SnS-type SnSiSSe monolayer with Si and Se on top and Sn and S on the bottom, zero polar displacement, clamped to the polar-phase cell by HSE06 on r²SCAN+rVV10 geometries (remark: not checked against measurements) -> energy relative to the polar form 647.84 meV per 4-atom cell
single-layer SnS-type SnSiS$_{2}$ with upper Si/S and lower Sn/S atoms, in a form that is relaxed from a start with the two planes slid opposite ways, and the metals close together between the chalcogens, on the polar form's lattice by r2SCAN meta-GGA (remark: not checked against measurements; the gap closes away from the polar form, so it's sensitive to the k-mesh) -> energy relative to the polar form -215.02 meV per 4-atom cell
SnS-type PbSnSeTe monolayer with Sn and Te on top and Pb and Se on the bottom, zero polar displacement, clamped to the polar-phase cell by DFT (PBEsol) (remark: not checked against measurements; it has no polar well) -> energy relative to the polar form 0.00 meV per 4-atom cell